- Sn2CdAu, (10-10) slab, ~12 Å thick, indexed on the ordered crystal's axes, outermost Sn replaced by Si: GGA-PBE work function Φ 4.41 eV
- TaMo2 (space group Fmmm), (100) surface, 6.3 Å film: r2SCAN+SOC calculated E_gap 0.00 eV